Computed values

DFT-PBEsol gives CoIr2Zn (P4mm) a K_0 of 242 GPa. PBEsol0 predicts that Rb2PdH6 (Fm-3m, No. 225) has a K_0 of 16 GPa. rev-vdW-DF2 gives AlSbSe (P21/m) (on the lattice of AlAsSe) a K_0 of 32 GPa. DFT-PBEsol predicts that NbTiN (P4/nmm, No. 129) has a K_0 of 214 GPa. EAM (force field) gives CoNi4Au3 (Cmmm, No. 65) a K_0 of 141 GPa. DFT-r2SCAN gives B3AlSb3As (Pmm2, No. 25) a K_0 of 93 GPa. MACE-MPA-0 (machine-learned potential) gives SrFe2O6 (P63/mcm, No. 193) (fixed SrRu2O6 cell) a K_0 of 52 GPa. DFT-r2SCAN gives Mn2Ag5Ga (Pbam) (remark: not the ground state) a K_0 of 96 GPa. PET-OMat-S (machine-learned potential) predicts that La6InSn2 (P-62m) has a K_0 of 38 GPa. DFT-r2SCAN gives MgAuZn2Ge (I4mm) a K_0 of 82 GPa. Stillinger-Weber (force field) gives Hg5Se4Te (P3m1, No. 156) a K_0 of 49 GPa. DFT-r2SCAN predicts that V2GaB (P63/mmc, No. 194) (fixed V2GaC cell) has a K_0 of 207 GPa. DFT-r2SCAN gives TiCoNi2Ge2 (P4mm) (on the lattice of TiPdNi2Ge2) a K_0 of 130 GPa. DFT-PBEsol predicts that YPd (Cmcm, No. 63) has a K_0 of 92 GPa. DFT-HSE06 predicts that LaInSeTe (R3m, No. 160) has a K_0 of 28 GPa. MACE-MPA-0 (machine-learned potential) predicts that La3Fe2Ge4 (C2/m) has a K_0 of 66 GPa. PET-MAD-S 1.6 (machine-learned potential) predicts that Na3SbTe4 (Cmmm, No. 65) (remark: doubtful: it relaxed to a cell whose proportions differ from the given one's by over 8%) has a K_0 of 32 GPa. DFT-r2SCAN predicts that BaSrHgPb (F-43m) has a K_0 of 30 GPa. SevenNet-l3i5 (machine-learned potential) predicts that La4Pt2Pd2As3P (Cm, No. 8) (Cm ordering) has a K_0 of 95 GPa. DFT-r2SCAN gives anatase titanium dioxide a K_0 of 197 GPa. Experiment gives TiO2 (I41/amd) a bulk modulus of 179 GPa (anatase). DFT-PBEsol gives Bi3O4Br (P4/mmm, No. 123) a K_0 of 67 GPa. DFT-HSE06 gives RbGaAsH (P63mc, No. 186) (fixed RbAlAsH cell) a K_0 of 34 GPa. DFT-PBEsol gives AgNa4Cl5 (Immm, No. 71) a K_0 of 30 GPa. PET-OMat-S+D3(BJ) (machine-learned potential) gives In2Ga2AlSb5 (C222, No. 21) a K_0 of 46 GPa.